First-principles data

Ba2MgReO6 (space group Fm-3m) by DFT (r2SCAN) => theoretical band gap 0.1 eV